GGA-PBEsol gives the ruthenium platinum sulfide RuPtS4 (space group Cmmm) (at 3 GPa) a cell volume per atom of 17.1 Å³/atom. GGA-PBE gives the bismuth niobium selenide BiNbSe4 (space group Cmmm) a cell volume per atom of 28.8 Å³/atom. GGA-PBE gives the potassium lithium tantalum oxide KLiTa2O6 (space group R3) (-1.2% biaxial strain in the (0001) plane) a cell volume per atom of 12.6 Å³/atom. r²SCAN gives the scandium indium gallium oxide Sc2InGaO6 (space group R3) a cell volume per atom of 11.5 Å³/atom.